Computed values

With MS-PBEl, we obtain for MgHgS2 (space group P3m1) a mean atomic volume of 25 Å³ per atom.